DFT results

CaFe2Si2 (Fmmm) | HSEsol | mean density of states in a window of roughly ±0.4 eV centred on EF 0.451 states/eV per atom | spin polarization near the Fermi level -16.15 % | largest local magnetic moment (spin contribution) 2.896 μ_B